Calculated properties

Crystal  Case  Method  Remark  Lattice thermal conductivity at 200 K [W/(m K)]  Lattice thermal conductivity at 400 K [W/(m K)]  Lattice thermal conductivity at 600 K [W/(m K)]
zinc-blende carborundum  Ba_Si, defect density 1e20 cm-3, +2 charge state, 4 unpaired spins, electron-phonon scattering not included  PBEsol (partly with r²SCAN force constants) + T-matrix and Boltzmann transport  the same calculation in r2SCAN missed its lab check on dopants that give free carriers; the defect's scattering is probably a little low; leaves out scattering by the defect's spin or reorientation; may not be converged in the phonon mesh  184  130  99.8
alpha-aluminum(III) oxide  As_Al, orientationally averaged, 1×10²⁰ cm⁻³ defects in the -2 charge state, As displaced from the lattice site on relaxation, without phonon–carrier scattering  r²SCAN + T-matrix and Boltzmann transport  this method missed its lab check on dopants that give free carriers; the defect's scattering is probably a little low  40.3  19.6  13.8